Formula  Symmetry  Method  Result
AlCuPtAg  Pmmm  DFT (r2SCAN)  minimum optical phonon frequency ω_min at the Γ point (imaginary modes negative) 84.22 cm-1
ordered AlAs₀.₂₅Sb₀.₇₅  P3m1  DFT (LDA)  hole eff. mass (directional harmonic avg.) 0.231 m0; GH 33.05 GPa; Hill-averaged Young's modulus 83.67 GPa; elastic constant C11 107.8 GPa; elastic constant C12 39.18 GPa
RbCsHCl  R3m  MS-PBEl  electron effective mass m* 0.55 m0
ordered InP₀.₄As₀.₆  I-4m2  DFT (r2SCAN)  atomic volume 27 Å³/atom
InCu₆Li  P-6m2  DFT (PBEsol)  minimum optical phonon frequency ω_min at the Γ point (imaginary modes negative) 81.62 cm-1; phonon-limited in-plane resistivity ρab at 300 K 5.886 μΩ·cm; c-axis electron-phonon resistivity at 300 K 4.281 μΩ·cm; electron-phonon mass enhancement parameter λ 0.207; electron mean free path λ (300 K) 21.62 nm
HfSrP₂  R-3m  PET-MAD-S 1.6 (machine-learned potential)  GH 61.27 GPa; Hill-averaged Young's modulus 147.7 GPa; elastic constant C11 160.4 GPa; elastic constant C12 37.09 GPa; elastic constant C13 49.08 GPa; elastic constant C33 161.9 GPa
CaH₂  P4₂/mnm  SCAN+rVV10  calculated minimum direct energy gap 3.195 eV
ZnMnLa₆N₂  I4/mmm  DFT (PBEsol)  calculated Eg 0.0 eV